DFT-r2SCAN run on BaCa2MgNi (P4/mmm) finished: Re(ε) at 633 nm = -4.4, ε″(633 nm) = 13
DFT-r2SCAN run on AlHf4S8 (F-43m) finished: Re(ε) at 633 nm = 3.9, ε″(633 nm) = 1.4
DFT-r2SCAN run on CoFeLa2Si2 (P-4m2) finished: Re(ε) at 633 nm = 0.45, ε″(633 nm) = 15
DFT-r2SCAN run on AlPdPr (P-62m) finished: Re(ε) at 633 nm = -0.78, ε″(633 nm) = 18
r²SCAN+rVV10 run on Bi3Ca (P-1) finished: Re(ε) at 633 nm = -3.2, ε″(633 nm) = 29
DFT-r2SCAN run on EuLiGe2 (Pnma) finished: Re(ε) at 633 nm = 8.0, ε″(633 nm) = 10
DFT-r2SCAN run on Ga2Zn3Sr3 (Cmcm) finished: Re(ε) at 633 nm = -3.6, ε″(633 nm) = 19
DFT-r2SCAN run on AgLa2 (I4/mmm) finished: Re(ε) at 633 nm = -9.3, ε″(633 nm) = 20